Calculated properties

According to r²SCAN ΔSCF on r²SCAN+rVV10 geometries, a Hf atom (in C8H25HfN4; bonded to 4 N, and to 2 O of the surface) of reacted Hf(NMe2)4 (turned into C8H25HfN4 (with H from the slab, on Hf and O)) on amorphous HfO2 with 6.7 OH per nm² (coverage 0.84 per nm²) (remark: its lab check passed, but had no case like this; one small patch, and a learned potential made the glass; its calibration, in a metal, may not carry over; other products may be lower; less sure for a transition metal in a compound) has a Hf 4f7/2 core-level binding energy (CLBE, from the surface's pre-adsorption vacuum level, aligned to one measured peak) of 20.57 eV.